First-principles data

[PBE0-D3(BJ)] gas-phase reaction SiI3CH2CHCH2 → CH2CHCH2I + SiI2 (remark: not checked against measurements): ΔH_rxn at 298 K = 271.2 kJ mol⁻¹, reaction entropy at 298 K and 1 bar = 182 J/(mol K)
[r2SCAN-D4//PBE0-D3(BJ)] the gas-phase reaction Ti(iBu)(OMe)3 → TiH(OMe)3 + Me2C=CH2 (remark: not checked against measurements): heat of reaction at 298 K (ΔH, negative if exothermic) = 109.1 kJ mol⁻¹
[rev-vdW-DF2//PBE0-D3(BJ)] gas-phase reaction CH3CHCHN(CH3)CH3 → CH3N(CH3)CHCHCH2 + H (remark: not checked against measurements): ΔH_rxn at 298 K = 340.3 kJ mol⁻¹
[PBE0-D3(BJ)] gas-phase reaction SiCl(CH3)3 → Si(CH2)(CH3)2 + HCl (remark: not checked against measurements): ΔH_rxn at 298 K = 329.5 kJ mol⁻¹, reaction entropy at 298 K and 1 bar = 150 J/(mol K)
[PBE0-D3(BJ)] gas-phase reaction MoMe6 + H2O → MoMe5(OH) + CH4 (remark: not checked against measurements): heat of reaction at 298 K (ΔH, negative if exothermic) = -124.6 kJ mol⁻¹, reaction entropy at 298 K and 1 bar = -5 J/(mol K)
[r2SCAN-D4//ωB97X-D3(BJ)] addition reaction MoO2Cl2 + CH4 → Mo(CH3O)(OH)Cl2 in the gas phase (remark: not checked against measurements): heat of reaction ΔH at 298 K = 151.4 kJ mol⁻¹
[PBE0-D3(BJ)//ωB97X-D3(BJ)] the gas-phase ligand exchange SiHCl3 + SiH2I2 → SiHCl2I + SiH2ClI (remark: not checked against measurements): heat of reaction ΔH at 298 K = 6.1 kJ mol⁻¹
[ωB97M(2)//PBE0-D3(BJ)] the gas-phase reaction Nb(O)Et3 → Nb(O)HEt2 + C2H4 (remark: not checked against measurements): heat of reaction at 298 K (ΔH, negative if exothermic) = 108.6 kJ mol⁻¹
[r2SCAN-D4//ωB97X-D3(BJ)] addition reaction MoO2I2 + BH3 → MoH(O)(BH2O)I2 in the gas phase (remark: not checked against measurements): heat of reaction ΔH at 298 K = -100.8 kJ mol⁻¹
[ωB97M-V//PBE0-D3(BJ)] gas-phase reaction W(NEtMe)6 → W(NHMe)(NEtMe)5 + C2H4 (remark: not checked against measurements): heat of reaction at 298 K (ΔH, negative if exothermic) = 64.7 kJ mol⁻¹, Δ_rG (298 K, 1 bar) = 10 kJ mol⁻¹, Δ_rG (500 K, 1 bar) = -27 kJ mol⁻¹, Δ_rG (700 K, 1 bar) = -64 kJ mol⁻¹
[PW6B95-D3(BJ)//ωB97X-D3(BJ)] homogeneous gas reaction in which IrH(CO)3 oxidatively adds NH3 to afford IrH2(NH2)(CO)3 (remark: the same calculation in ωB97M-V missed its lab check on transition metals' reaction enthalpies): heat of reaction ΔH at 298 K = 36.9 kJ mol⁻¹
[r2SCAN-D4//ωB97X-D3(BJ)] the gas-phase reaction Hf(CH3O)(MeCp)2(CH3) + Si(OH)(NH2)3 → Hf(OSi(NH2)3)(CH3O)(MeCp)2 + CH4, second reactant: a molecular model of a silanol on nitride; surface modeled: silicon nitride (remark: not checked against measurements): heat of reaction ΔH at 298 K = -188.5 kJ mol⁻¹